bare CoSi2(111), ending in a Si-Co-Si trilayer, C atom (bonded to 3 H and C; C-C 1.48 Å) of intact adsorbed acetylacetone (enol), coverage 0.91 per nm² by PBEsol ΔSCF on r²SCAN+rVV10 geometries (remark: not checked against measurements) → core-level C 1s binding-energy shift (relative to C bonded to 3 H and C in gaseous Hacac, 1.49 Å from its heavy neighbour, after adding the adsorbate-free surface's work function) -0.86 eV
a-InGaZnO₄ at a low density of 5.53 g/cm³, O atom (bonded to 1 In, 1 Ga and 1 Zn at 1.80 to 2.12 Å), quenched, defect-free, sample ID 5 by LAK on r²SCAN geometries (remark: such values missed their lab check; a learned potential made the glass; the sign means little, as η is near 1) → ¹⁷O quadrupolar coupling constant C_Q -3.04 MHz
4H-CSi, vacancy-O pair (VC–OC), 4H polytype, charge +1, spin 1/2, on the hexagonal site of C and the quasi-cubic site of C, about Cs symmetry, nucleus: Si with 2 C at 2.02 to 2.03 Å and 3 Si at 2.35 to 2.63 Å, 2.62 Å from the atom with the most spin by DD-PBE0 on HSE06 geometries → spin density integrated over the atom's Voronoi cell 0.106 electrons
bixbyite In₂O₃ (Ia3̄, no. 206), substitutional Ru impurity at the In site (RuIn), charge +2, spin 3/2, on the In site with 6 O at a mean 2.18 Å, about S6 symmetry, nucleus: O with 1 Ru at 1.96 Å and 3 In at 2.24 to 2.33 Å, 1.96 Å from the atom with the most spin, mean of 6 alike by DD-PBE0 on HSE06 geometries → ¹⁷O isotropic hyperfine coupling constant -2.47 MHz, ¹⁷O dipolar hyperfine coupling T (A∥ = a_iso + 2T) 3.47 MHz, electric quadrupole interaction constant eQV_zz/h of O-17 -3.85 MHz, spin density integrated over the atom's Voronoi cell 0.098 electrons
gaseous Hf(tBu)(OMe)3, name: (tert-butyl)trimethoxohafnium by ωB97M-V without VV10//ωB97X-D3(BJ) → molecular dipole moment 1.89 D
CH₃CH₂I adsorbed on a (0001) ruthenium surface already carrying 1.9 ethylcyclopentadienyl ligands per square nanometer, surface cell area 1.59 nm² by rev-vdW-DF2 → q_ads (Bader) 0.00 e, ΔΦ (after minus before adsorption) -0.20 eV, maximum harmonic vibrational wavenumber of the adsorbate 3036 cm-1
TiN(111), with a full layer of O in the places of the next N, and H on one O in three, WF6 adsorbed, 0.93 nm² cell by transition-state theory on rev-vdW-DF2//r²SCAN+rVV10 (remark: not checked against measurements; crowded by its periodic images; the adsorbed molecule is an ion) → Arrhenius Ea for molecular desorption at 250 °C 0.68 eV, common logarithm of k_des in s⁻¹ for the molecularly adsorbed species leaving intact at 150 °C 7.3, common logarithm of k_des in s⁻¹ for the molecularly adsorbed species leaving intact at 250 °C 8.8, common logarithm of k_des in s⁻¹ for the molecularly adsorbed species leaving intact at 350 °C 9.9, common logarithm of k_des in s⁻¹ for the molecularly adsorbed species leaving intact at 450 °C 10.6
hydroxylated (1̄11) surface of monoclinic ZrO₂, with 4.5 bridging OH groups per nm², reaction Zr(NMe2)4 → Zr(NMe2)3* + NMe2* (with further changes of bonds; Zr(NMe2)4 = tetrakis(dimethylamido)zirconium), 1.33 nm² supercell by HSE06-D3(BJ)//r²SCAN+rVV10 (remark: r2SCAN+rVV10 missed its lab check on barriers; a lower path may exist; includes a rearrangement of the surface) → ΔE‡ (from the adsorbed state) 1.30 eV
monoclinic HfO₂, oxygen–hafnium divacancy (VO–VHf), charge -1, spin 1/2, on the O site with 3 Hf at a mean 2.08 Å, about C1 symmetry, nucleus: O with 3 Hf at 2.04 to 2.11 Å, 2.55 Å from the atom with the most spin by PBEsol on HSE06 geometries (remark: this charge is never the stable one) → ¹⁷O isotropic hyperfine coupling constant -2.31 MHz, ¹⁷O dipolar hyperfine coupling T (A∥ = a_iso + 2T) -5.22 MHz, spin density integrated over the atom's Voronoi cell 0.030 electrons
gaseous Ta(NtBu)(NH2)2, name: diamido(tert-butylimido)tantalum by ωB97X-D3(BJ) → zero-point vibrational energy 4.799 eV
CH4 adsorbed on Ni/Si-terminated NiSi(111) by optB88-vdW//rev-vdW-DF2 (remark: the same calculation in rev-vdW-DF2 missed its lab check) → energy of adsorption (negative = exothermic) -0.20 eV
amorphous In-Ga-Zn oxide (In:Ga:Zn = 3:1:2), Ga atom (bonded to 5 O at 1.88 to 2.09 Å), defect-free, quenched sample 1 by r²SCAN with semicore states (remark: such values missed their lab check; a learned potential made the glass) → C_Q (e²qQ/h) of ⁷¹Ga -20.0 MHz
the reaction PtCl2(CO)2* + SiH3* → PtCl(CO)2* + SiH3Cl* on Si-terminated PtSi(011) (axes b < a < c) by optB88-vdW//rev-vdW-DF2 (remark: the same calculation in rev-vdW-DF2 missed its lab check; a pose with a barely broken bond is lower; the barrier may be far too high, as the path may not begin at the reactant's lowest pose; further bonds break past the saddle) → activation energy relative to the separately adsorbed reactants 0.32 eV
the reaction ScCp2Cl* → ScCp2* + Cl* on Al/Sc-terminated Al3Sc(111) by harmonic transition-state theory on RPBE//rev-vdW-DF2 → lg(k_fwd/s⁻¹) at 200 °C 7.5, lg(k_fwd/s⁻¹) at 300 °C 8.3, lg(k_fwd/s⁻¹) at 400 °C 8.9, log10 of the reverse rate constant in s⁻¹ at 300 °C, per site at unit coverages 12.1, reactive sticking coefficient at 300 °C (log10) -8.4
Ti-substituted Pbca HfO₂ (antipolar orthorhombic), Ti/(all cations) = 18.8%, zero stress, one Hf₂₆Ti₆O₆₄ special quasirandom structure (SQS) by GGA-PBEsol (remark: not checked against measurements) → shortest cell edge in the pseudocubic setting 4.933 Å, intermediate pseudocubic lattice parameter 5.001 Å, maximum pseudocubic lattice parameter 5.170 Å
otherwise clean InP(001)-2×4 with mixed dimers, reaction AsH3(g) + Cl* → AsH2* + HCl(g) (exchange with a surface group; the molecule's H atom bonds to the surface group's Cl atom, and the rest of the molecule stays on the surface) at a surface In atom, a neighbouring P bears H, 2.77 nm² cell by transition-state theory on ωB97M-V//r²SCAN+rVV10 (remark: not checked against measurements; the barrier may be largely the molecule's release from another site; the products lie above the transition state) → log10 of the rate in s⁻¹ per unoccupied site for gas-phase reactant at 1 Torr crossing the barrier at 400 °C -1.6, log10 of the rate in s⁻¹ per unoccupied site for gas-phase reactant at 1 Torr crossing the barrier at 550 °C -0.9, log10 of the rate in s⁻¹ per unoccupied site for gas-phase reactant at 1 Torr crossing the barrier at 700 °C -0.4, log10[k(400 °C)/s⁻¹], starting from the adsorbed state 4.6, log10[k(550 °C)/s⁻¹], starting from the adsorbed state 5.8, log10[k(700 °C)/s⁻¹], starting from the adsorbed state 6.7
α-Al₂O₃, N in an interstitial position (Nᵢ), charge 0, spin 1/2, about C1 symmetry, nucleus: O with 4 Al at 1.81 to 2.04 Å, 3.3 Å from the atom with the most spin by PBEsol on HSE06 geometries → ¹⁷O isotropic hyperfine coupling constant -12.8 MHz, ¹⁷O dipolar hyperfine coupling T (A∥ = a_iso + 2T) -6.62 MHz, electric quadrupole interaction constant eQV_zz/h of O-17 3.00 MHz, spin density integrated over the atom's Voronoi cell 0.038 electrons
Al₂Cu (I4/mcm, no. 140), Hᵢ migration, slowest diffusion direction, in the (001) plane, tunneling neglected by RPBE + harmonic transition-state theory on rescaled r²SCAN geometries and vibrations (remark: not checked against measurements; in at least one functional the barrier is too small to resolve; rough, as the barrier is comparable to kT) → common logarithm of the diffusion constant in m² s⁻¹ at 100 °C -12.6, common logarithm of the diffusion constant in m² s⁻¹ at 400 °C -9.8, common logarithm of the diffusion constant in m² s⁻¹ at 800 °C -8.6, Arrhenius activation energy Ea of diffusion at 400 °C 0.46 eV, base-10 logarithm of the Arrhenius prefactor for diffusion in m²/s at 400 °C -6.4
β-Si₃N₄(0001) surface terminated with 6.0 F and 6.0 NH per nm², etch step (*N)SiF3 + *Si-F → *N-*Si + SiF4(g), where the two that stay were already bonded before the step (SiF4 leaving, with a neighbour's F; once the site has reacted with 2 HF), 1.50 nm² surface cell by ωB97M-V//r²SCAN+rVV10 (remark: r2SCAN+rVV10 missed its lab check on desorption) → ΔE to the separated products 3.27 eV
a 6-atom Ir cluster on Ir(111), unreacted with the surface by RPBE (remark: the same calculation in r2SCAN+rVV10 missed its lab check) → energy of the heaped or upright form less the flat-lying form 0.91 eV
Hf single atom on defective free-standing 1H-WS₂ monolayer with a seven-atom vacancy (1 W + its 6 S neighbours), adatom at its adsorption site, supercell with 74 sheet atoms by r²SCAN+rVV10 → ε_HOMO relative to E_vac on the atom's side -5.59 eV, bottom empty electronic level, measured from the vacuum level on the side where the atom sits -5.32 eV
CaCu4P2 (P42/mnm), r2SCAN structure by HSE06 + Boltzmann transport with a constant relaxation time (remark: the same calculation in r2SCAN missed its lab check on Hall coefficients for a constant mean free path; so anisotropic that a polycrystal's value can lie far from the mean) → 295 K ordinary Hall coeff. (low field, B along a, − for electrons, + for holes) 5.88 ×10⁻¹⁰ m³/C, low-field ordinary Hall coeff. (295 K, B ∥ c, n-type negative) -22.8 ×10⁻¹⁰ m³/C, low-field ordinary Hall constant at 295 K, averaged over field directions (positive if hole-like) -3.67 ×10⁻¹⁰ m³/C
CO₂ on a (2×1)-O overlayer at threefold hollows on Mo(110), θ_O = 1/2 ML, molecular adsorption, coverage 0.89 nm⁻² by rev-vdW-DF2 → shortest interfacial C-Mo bond, adsorbate C to substrate Mo 2.09 Å
CF2 adsorbed on bare AlN(10-10), coverage 1.08 per nm², intact by r²SCAN+rVV10 (remark: not checked against measurements; at best metastable, as a reacted form is lower in r2SCAN+rVV10) → adsorption energy, defined as E(adsorbate/surface) − E(surface) − E(free adsorbate) -2.72 eV